First-principles data

r2SCAN predicts that orthorhombic La₂Al₃Si (No. 25) has an energy of the cheapest swap of two unlike atoms of -0.04 eV. PBEsol gives the (101̄2) surface of chromium gallium carbide MAX phase (No. 194) a work function of 4.24 eV.